At the BEEF-vdW level, ZnAgHfMg (space group F-43m) shows a bulk modulus K of 87 GPa.
At the r2SCAN meta-GGA level, Ni2RhTi (space group I4/mmm) (under 4.5 GPa) shows an average volume per atom of 12.2 Å³ per atom.
At the r²SCAN+rVV10 level, AlCuTa (space group P-62m) (with the lattice vectors of TaIrAl) shows a computed bandgap energy of 0.00 eV.
At the evGW0@r²SCAN level, ZnCdMg2O4 (space group R3m) shows a computed bandgap energy of 3.54 eV.
According to r2SCAN meta-GGA, Sr2PdPtO6 (space group P312) has an E_form of -1.67 eV atom⁻¹.
At the DFT (PBEsol) level, FeRh2In (space group R-3m) (-1% biaxial strain in the (0001) plane) (remark: not the ground state) shows an average volume per atom of 14.5 Å³ per atom.
According to MS-PBEl, InIr2Y2 (space group Immm) ((100) biaxial strain, ε = -3%) has an average volume per atom of 20.8 Å³ per atom.
At the r2SCAN meta-GGA level, Bi6La3SbAs2 (space group C2/m) ((010) biaxial strain, ε = +1%) shows a computed bandgap energy of 0.00 eV.
According to r2SCAN meta-GGA, Fe2MnCo5Al4 (space group I4/mmm) has a mass density of 6.623 g/cm3, an average nearest-neighbour interatomic distance of 2.470 Å, a lattice parameter a of 4.047 Å, a lattice parameter c of 17.43 Å, a mean separation ⟨d⟩ between cobalt and its 8 closest neighbors of 2.478 Å and a mean separation ⟨d⟩ between manganese and its 8 closest neighbors of 2.559 Å.
At the DFT-LDA level, SrBO3 (space group P1) (with the lattice vectors of BaBO3) shows a computed Eg^dir of 3.783 eV.
According to HSE06 hybrid DFT, Ba2CuPdSn6 (space group Amm2) has an average volume per atom of 27.1 Å³ per atom.
At the HSE06 hybrid DFT level, AlZnCuSc (space group F-43m) shows a density of states N(E) averaged over approximately EF ± 0.2 eV of 0.239 states/eV per atom, a mean Fermi velocity ⟨vF⟩ of 9.796 10⁵ m/s, a GH of 52.21 GPa, a VRH Young's modulus of 132.9 GPa, a C11 of 138.7 GPa and a C12 of 77.25 GPa.
According to r2SCAN meta-GGA, ScBiSbInO6 (space group R3) (under 2 GPa) has a computed bandgap energy of 3.33 eV.
According to DFT (PBEsol), GaCdPt2 (space group P4/mmm) has a ΘD (elastic) of 233.2 K.
According to MACE-MPA-0 (machine-learned potential), MgNb2S6 (space group C2/m) (remark: doubtful: it relaxed to a cell whose proportions differ from the given one's by over 8%; without LO-TO splitting) has a highest-frequency Γ mode without LO–TO splitting of 456 cm-1.
According to DFT (PBEsol), Zn3CuRh2 (space group Cmmm) (with the lattice vectors of Rh2AgZn3) (remark: without LO-TO splitting) has a highest-frequency Γ mode without LO–TO splitting of 234 cm-1.
According to DFT (PBEsol), ordered Hf0.5Ti0.5Au (space group P4mm) ((001) biaxial strain, ε = -1.5%) has a lowest zone-centre optic mode frequency (negative when imaginary) of 103.6 cm-1.
At the DFT (PBEsol) level, A15 AlMo3 shows an E_form of -0.24 eV atom⁻¹.
According to DD-r²SCANH, SnHf2S4Se2 (space group P-3m1) (shear strain of +3.6% between the [0001] and [1-100] directions) has a computed bandgap energy of 1.48 eV.
According to QSGW, TaSc2LiO6 (space group R3) has a computed bandgap energy of 7.69 eV.
According to r2SCAN meta-GGA, AlGa3N2P2 (space group P3m1) (uniaxially strained by +1.5% along [11-20]) has a density of states N(E) averaged over approximately EF ± 0.2 eV of 0.057 states/eV per atom, an E_strained − E_unstrained of 1.596 meV per atom and a uniaxial stress (tension positive) of 2.203 GPa.
At the HSE06 hybrid DFT level, KBC (space group P63/mmc) shows an electron band mass of 0.30 m₀.
According to optB88-vdW, Au2GeS3 (space group Cc) has an electron band mass of 0.21 m₀.
According to PET-OMat-S (machine-learned potential), PdCeP (space group P6_3/mmc) has an E_form of -1.21 eV atom⁻¹.